Calculated properties

compound	system	theory	remark	result
ClF3 on clean Si0.5Ge0.5(100), p(2×2) reconstruction with asymmetric (buckled) dimers	coverage 0.82 per nm², reacted: split into Cl (on Ge) and 3 × F (on Si), 3 Cl-F bonds opened	r²SCAN+rVV10	one random arrangement of the alloy	shortest Cl_ads–Ge_surf bond distance 2.17 Å; shortest F_ads–Si_surf bond distance 1.60 Å
ClF3 adsorbed on bare Ge(100), with buckled dimers (p(2×2))	coverage 0.78 per nm², reacted: split into Cl (on Ge) and 3 × F (on Ge), 3 Cl-F bonds opened	r²SCAN+rVV10	-	shortest Cl_ads–Ge_surf bond distance 2.17 Å; shortest F_ads–Ge_surf bond distance 1.75 Å